Computed values

We ran LDA on VTi3O8 [C2/m] (remark: doubtful: it includes the strain energy of another functional's geometry) and found that its formation energy is -3.22 eV/atom.
We ran PBE on GaCo4AuS8 [F-43m] and found that its formation energy is -0.43 eV/atom.